DFT results

Formula  System  Method  Remark  Energy of the parent bulk crystal relative to the bulk monoclinic (P21/c) phase [meV per cation]
vacuum-separated ZrO$_{2}$ (011) slab containing 7 cation planes and constructed from the non-centrosymmetric orthorhombic structure (space group Pca2_1)  polar axis along c, clean surfaces  HSE06 on r²SCAN+rVV10 geometries  not checked against measurements  62.7
vacuum-separated HfO$_{2}$ (011) slab containing 4 cation planes and constructed from the non-centrosymmetric orthorhombic structure (space group Pca2_1)  polar axis ∥ c, 1×2 cell (74 Å²), 1 O²⁻ per cell adsorbed on the (+) face and as many removed from the (−) face, signs from as-cut P  one-shot HSE06 on r²SCAN+rVV10 orbitals and geometries  not checked against measurements  71.9
vacuum-separated Hf$_{0.5}$Zr$_{0.5}$O$_{2}$ (001) slab containing 6 cation planes and constructed from the non-centrosymmetric orthorhombic structure (space group Pca2_1)  after uptake of 1 H$_{2}$O on each of the two surfaces of a 26 Å² cell, polar axis [001], Hf and Zr occupying alternate planes, face polarity assigned from the original cut  HSE06 on r²SCAN+rVV10 geometries  not checked against measurements  67.1